Calculated properties

compound & space group & system & method & result \\
\hline
Sc4PdAu2Ga & No. 166 & - & r²SCAN+SOC & electronic density of states near the Fermi level (within about 0.4 eV) 0.633 states/eV per atom \\
Y6GaAs2Se3 & No. 12 & - & hybrid DFT (HSE06) & electronic density of states near the Fermi level (within about 0.4 eV) 0.240 states/eV per atom \\
ErFe2Si2 & I4/mmm & neutral Er vacancy, 25-atom cell & TM & electronic density of states near the Fermi level (within about 0.4 eV) 1.237 states/eV per atom; spin polarization P close to the Fermi level -62.48 %; total magnetization of the cell 18.54 Bohr magnetons; largest local spin magnetic moment μ_spin 2.808 Bohr magnetons \\
HfNiZn11 & No. 2 & - & DFT (r2SCAN) & electronic density of states near the Fermi level (within about 0.4 eV) 0.296 states/eV per atom \\
Sc4PdIn3 & No. 123 & W-for-Sc substitution (12-fold site), doped with 6.25% tungsten & MGGAC & electronic density of states near the Fermi level (within about 0.4 eV) 0.712 states/eV per atom \\
InGa3Al2Sb6 & No. 3 & B-for-Ga substitution (6-fold site), 1 out of 12 & DFT (PBEsol) & electronic density of states near the Fermi level (within about 0.4 eV) 0.400 states/eV per atom \\
W3VS5Se3 & No. 156 & neutral vacant S site (site 5 of 5), 36-atom supercell & rVV10 & electronic density of states near the Fermi level (within about 0.4 eV) 0.195 states/eV per atom; spin polarization P close to the Fermi level -22.68 %; total magnetization of the cell 2.582 Bohr magnetons; largest local spin magnetic moment μ_spin 0.786 Bohr magnetons \\
Li2BaCd2Si2 & No. 12 & - & OFR2 & electronic density of states near the Fermi level (within about 0.4 eV) 0.240 states/eV per atom \\
TiNiAl5 & No. 123 & - & HISS & electronic density of states near the Fermi level (within about 0.4 eV) 0.327 states/eV per atom \\
A15 V3Pd & - & - & DFT (PBEsol) & electronic density of states near the Fermi level (within about 0.4 eV) 1.331 states/eV per atom \\
Cu3AsSe4 & No. 215 & Sb-for-Se substitution, 1 out of 16 & optPBE-vdW & electronic density of states near the Fermi level (within about 0.4 eV) 0.480 states/eV per atom \\
UNi4Zn & F-43m & - & PBEsol+SOC & electronic density of states near the Fermi level (within about 0.4 eV) 1.254 states/eV per atom \\